With HSE06 hybrid DFT, we obtain for an O vacancy with added NH near the a-HfO2/a-In2O3 interface (within non-crystalline In2O3, 2.4 Å from interface no. 1) (remark: one site in one model; a lower structure may be missing; the passivant doesn't stay bonded at the defect; includes a wider rearrangement of the stack; not checked against measurements) a NH binding energy Eb (free-radical reference, EF at the a-In2O3 VBM, positive = bound) of 4.63 eV and a NH binding energy Eb (vs. free radical, positive = bound, EF at a-In2O3 midgap) of 2.59 eV. With r2SCAN meta-GGA, we obtain for a near-interfacial (V_O + NH) defect in a-SiO2/a-InGaZnO4 heterostructure model 2 (within non-crystalline SiO2, 1.7 Å from interface no. 1) (remark: one site in one model; includes a wider rearrangement of the stack; not checked against measurements) an Eb (positive if bound) relative to an isolated NH radical at fixed charge +2 of 3.87 eV, a NH binding energy Eb (free-radical reference, EF at the a-InGaZnO4 VBM, positive = bound) of 4.23 eV and a NH binding energy Eb (vs. free radical, positive = bound, EF at a-InGaZnO4 midgap) of 5.74 eV. With HSE06 hybrid DFT, we obtain for an O vacancy with added NH near the a-Al2O3/a-InGaZnO4 interface (within non-crystalline InGaZnO4, 6.4 Å from interface no. 1) (remark: one site in one model; the defect moves or rebonds away from this site; a lower structure may be missing; the passivant doesn't stay bonded at the defect; not checked against measurements) an Eb (positive if bound) relative to an isolated NH radical at fixed charge +2 of 0.85 eV.